An O atom (neighbours Ga at 1.88 Å (which has 4 O), Zn at 2.01 Å (4 O), In at 2.38 Å (6 O), In at 2.51 Å (6 O); 3.45 Å from the defect) at an O vacancy holding one H (charge 0; as H on metal; the missing O was bonded to 4 In; nearest metals In at 2.1 Å, In at 2.1 Å, In at 2.1 Å, In at 2.6 Å and In at 2.9 Å) in amorphous indium gallium zinc oxide with an atomic ratio of In:Ga:Zn = 3:2:1 was studied in HSE06 on r2SCAN geometries (remark: not checked against measurements; a learned potential made the glass; it may ionize in a larger cell; this form is never the stable one in HSE06), where its isotropic component of the ¹⁷O hyperfine tensor equals -88.0 MHz, its smallest-magnitude principal value of the ¹⁷O hyperfine tensor equals -70.0 MHz, its principal ¹⁷O HFCC (middle in magnitude) equals -71.0 MHz and its principal ¹⁷O hyperfine coupling constant of largest magnitude equals -123 MHz.
An O atom (neighbours Ga at 1.86 Å (which has 4 O), Zn at 1.97 Å (4 O), In at 2.19 Å (5 O), In at 2.35 Å (6 O); 3.06 Å from the defect) at an O vacancy with one H 2.4 Å away (charge 0; as H on metal; the missing O was bonded to 2 In, 1 Ga and 1 Zn; the metals nearest to the vacant site are In at 2.0 Å, In at 2.0 Å, In at 2.6 Å, In at 3.3 Å and Ga at 3.5 Å) in amorphous In-Ga-Zn oxide (In:Ga:Zn = 5:1:3) was studied in LAK on r2SCAN geometries (remark: not checked against measurements; a learned potential made the glass; the structure isn't a minimum in HSE06; it may ionize in a larger cell; this form is never the stable one in HSE06), where its isotropic component of the ¹⁷O hyperfine tensor equals -42.5 MHz, its smallest-magnitude principal value of the ¹⁷O hyperfine tensor equals -34.8 MHz, its principal ¹⁷O HFCC (middle in magnitude) equals -35.0 MHz and its principal ¹⁷O hyperfine coupling constant of largest magnitude equals -57.7 MHz.
Within LAK on r2SCAN geometries, an O atom (neighbours Zn at 1.88 Å (which has 3 O), Zn at 2.01 Å (4 O), Zn at 2.02 Å (4 O), Zn at 2.10 Å (4 O); 2.3 Å from the defect) at an O vacancy with one H 4.0 Å away (charge 0; as H on metal; the missing O was bonded to 4 Zn; the metals nearest to the vacant site are Zn at 1.7 Å, Zn at 1.9 Å, Zn at 2.0 Å, In at 2.5 Å and Zn at 3.2 Å) in amorphous indium gallium zinc oxide with an atomic ratio of In:Ga:Zn = 5:1:6 (remark: not checked against measurements; a learned potential made the glass; it may ionize in a larger cell; this form is never the stable one in HSE06) is found to have an isotropic component of the ¹⁷O hyperfine tensor of -33.4 MHz, a smallest-magnitude principal value of the ¹⁷O hyperfine tensor of -22.5 MHz, a principal ¹⁷O HFCC (middle in magnitude) of -22.8 MHz and a principal ¹⁷O hyperfine coupling constant of largest magnitude of -54.7 MHz.
An O atom (neighbours Zn at 2.03 Å (which has 4 O), In at 2.07 Å (5 O), In at 2.12 Å (5 O), In at 2.42 Å (4 O); 4.47 Å from the defect) at an O vacancy holding one H (charge 0; as H on metal; the missing O was bonded to 1 In, 1 Ga and 1 Zn; nearest metals Ga at 1.7 Å, Zn at 2.2 Å, In at 2.6 Å, Zn at 3.1 Å and Zn at 3.5 Å) in amorphous InGaZnO4 with a low mass density of 5.53 g cm⁻³ was studied in LAK on r2SCAN geometries (remark: not checked against measurements; a learned potential made the glass; this form is never the stable one in HSE06), where its isotropic component of the ¹⁷O hyperfine tensor equals -96.0 MHz, its smallest-magnitude principal value of the ¹⁷O hyperfine tensor equals -85.0 MHz, its principal ¹⁷O HFCC (middle in magnitude) equals -85.0 MHz and its principal ¹⁷O hyperfine coupling constant of largest magnitude equals -118 MHz.
Within DFT (r2SCAN), an O atom (neighbours Ga at 1.82 Å (which has 5 O), In at 2.08 Å (5 O), In at 2.27 Å (5 O); 3.35 Å from the defect) at an O vacancy with one H 2.7 Å away (charge 0; as H on metal; the missing O was bonded to 2 In and 2 Ga; the metals nearest to the vacant site are In at 1.9 Å, Ga at 2.1 Å, In at 2.2 Å, Ga at 2.5 Å and Ga at 3.6 Å) in a-InGaO (In:Ga = 2:1) (remark: not checked against measurements; a learned potential made the glass; this form is never the stable one in HSE06) is found to have an isotropic component of the ¹⁷O hyperfine tensor of -31.4 MHz, a smallest-magnitude principal value of the ¹⁷O hyperfine tensor of -24.3 MHz, a principal ¹⁷O HFCC (middle in magnitude) of -24.4 MHz and a principal ¹⁷O hyperfine coupling constant of largest magnitude of -45.6 MHz.
Within LAK on r2SCAN geometries, an O atom (neighbours Ga at 1.84 Å (which has 3 O), Ga at 1.93 Å (5 O), In at 2.10 Å (6 O); 4.67 Å from the defect) at an O vacancy holding one H (charge 0; as H on metal; the missing O was bonded to 1 In and 2 Ga; nearest metals Ga at 1.8 Å, In at 2.2 Å, Ga at 2.3 Å, Ga at 3.3 Å and Ga at 3.7 Å) in a-InGaO (In:Ga = 1:2) (remark: not checked against measurements; a learned potential made the glass; this form is never the stable one in HSE06) is found to have an isotropic component of the ¹⁷O hyperfine tensor of -50.4 MHz, a smallest-magnitude principal value of the ¹⁷O hyperfine tensor of -35.8 MHz, a principal ¹⁷O HFCC (middle in magnitude) of -36.4 MHz and a principal ¹⁷O hyperfine coupling constant of largest magnitude of -79.0 MHz.
An O atom (neighbours Zn at 1.91 Å (which has 4 O), Zn at 1.97 Å (4 O), In at 2.15 Å (5 O), In at 2.36 Å (6 O); 2.5 Å from the defect) at an O vacancy with one H 3.5 Å away (charge 0; as H on metal; the missing O was bonded to 1 In, 1 Ga and 2 Zn; the metals nearest to the vacant site are In at 1.7 Å, In at 2.2 Å, In at 2.3 Å, Zn at 2.9 Å and Ga at 3.4 Å) in amorphous indium gallium zinc oxide with an atomic ratio of In:Ga:Zn = 4:2:3 was studied in HSE06 on r2SCAN geometries (remark: not checked against measurements; a learned potential made the glass; this form is never the stable one in HSE06), where its isotropic component of the ¹⁷O hyperfine tensor equals -23.7 MHz, its smallest-magnitude principal value of the ¹⁷O hyperfine tensor equals -16.0 MHz, its principal ¹⁷O HFCC (middle in magnitude) equals -16.1 MHz and its principal ¹⁷O hyperfine coupling constant of largest magnitude equals -39.1 MHz.
An O atom (neighbours Zn at 1.95 Å (which has 2 O), Zn at 1.98 Å (4 O), In at 2.10 Å (4 O), In at 2.39 Å (6 O); 3.16 Å from the defect) at an O vacancy holding one H (charge 0; as H on metal; the missing O was bonded to 1 In and 2 Zn; nearest metals Zn at 1.8 Å, Zn at 1.9 Å, In at 2.7 Å, Zn at 3.2 Å and Zn at 3.7 Å) in a-InZnO (In:Zn = 1:1) was studied in LAK on r2SCAN geometries (remark: not checked against measurements; a learned potential made the glass; this form is never the stable one in HSE06), where its isotropic component of the ¹⁷O hyperfine tensor equals -44.7 MHz, its smallest-magnitude principal value of the ¹⁷O hyperfine tensor equals -34.7 MHz, its principal ¹⁷O HFCC (middle in magnitude) equals -35.3 MHz and its principal ¹⁷O hyperfine coupling constant of largest magnitude equals -64.0 MHz.
Within HSE06 on r2SCAN geometries, an O atom (neighbours Zn at 1.97 Å (which has 4 O), In at 2.09 Å (5 O), In at 2.09 Å (3 O); 3.5 Å from the defect) at an O vacancy with one H 4.2 Å away (charge 0; as H on metal; the missing O was bonded to 1 In and 2 Ga; the metals nearest to the vacant site are In at 1.9 Å, Zn at 2.0 Å, In at 2.4 Å, In at 2.5 Å and Ga at 3.4 Å) in amorphous indium gallium zinc oxide with an atomic ratio of In:Ga:Zn = 4:1:1 (remark: not checked against measurements; a learned potential made the glass; the structure isn't a minimum in HSE06; this form is never the stable one in HSE06) is found to have an isotropic component of the ¹⁷O hyperfine tensor of -36.1 MHz, a smallest-magnitude principal value of the ¹⁷O hyperfine tensor of -23.9 MHz, a principal ¹⁷O HFCC (middle in magnitude) of -24.2 MHz and a principal ¹⁷O hyperfine coupling constant of largest magnitude of -60.2 MHz.
Within HSE06 on r2SCAN geometries, an O atom (neighbours Ga at 1.90 Å (which has 4 O), Ga at 1.96 Å (4 O), Zn at 1.99 Å (3 O), Zn at 2.19 Å (4 O); 2.9 Å from the defect) at an O vacancy with one H 2.5 Å away (charge 0; as H on metal; the missing O was bonded to 1 Ga and 2 Zn; the metals nearest to the vacant site are Ga at 1.6 Å, Zn at 1.7 Å, Zn at 2.3 Å, Ga at 3.2 Å and Ga at 3.4 Å) in amorphous Ga-Zn oxide (Ga:Zn = 1:1) (remark: not checked against measurements; a learned potential made the glass; this form is never the stable one in HSE06) is found to have an isotropic component of the ¹⁷O hyperfine tensor of -31.7 MHz, a smallest-magnitude principal value of the ¹⁷O hyperfine tensor of -23.3 MHz, a principal ¹⁷O HFCC (middle in magnitude) of -23.8 MHz and a principal ¹⁷O hyperfine coupling constant of largest magnitude of -47.9 MHz.
An O atom (neighbours In at 2.10 Å (which has 4 O), In at 2.11 Å (6 O), In at 2.12 Å (5 O), Zn at 2.49 Å (5 O); 3.54 Å from the defect) at an O vacancy holding one H (charge 0; as H on metal; the missing O was bonded to 2 In and 1 Ga; nearest metals In at 2.1 Å, Ga at 2.2 Å, In at 2.4 Å, Zn at 3.8 Å and In at 3.9 Å) in amorphous indium gallium zinc oxide with an atomic ratio of In:Ga:Zn = 10:1:1 was studied in LAK on r2SCAN geometries (remark: not checked against measurements; a learned potential made the glass; it may ionize in a larger cell; this form is never the stable one in HSE06), where its isotropic component of the ¹⁷O hyperfine tensor equals -47.9 MHz, its smallest-magnitude principal value of the ¹⁷O hyperfine tensor equals -36.2 MHz, its principal ¹⁷O HFCC (middle in magnitude) equals -36.4 MHz and its principal ¹⁷O hyperfine coupling constant of largest magnitude equals -71.2 MHz.
An O atom (neighbours Ga at 1.83 Å (which has 3 O), In at 2.13 Å (5 O), In at 2.13 Å (6 O); 2.98 Å from the defect) at an O vacancy with one H 3.9 Å away (charge 0; as H on metal; the missing O was bonded to 1 In and 2 Ga; the metals nearest to the vacant site are Ga at 1.4 Å, In at 2.2 Å, In at 2.5 Å, In at 2.6 Å and In at 3.6 Å) in a-InGaO (In:Ga = 3:1) was studied in HSE06 on r2SCAN geometries (remark: not checked against measurements; a learned potential made the glass; this form is never the stable one in HSE06), where its isotropic component of the ¹⁷O hyperfine tensor equals -38.9 MHz, its smallest-magnitude principal value of the ¹⁷O hyperfine tensor equals -27.1 MHz, its principal ¹⁷O HFCC (middle in magnitude) equals -27.4 MHz and its principal ¹⁷O hyperfine coupling constant of largest magnitude equals -62.1 MHz.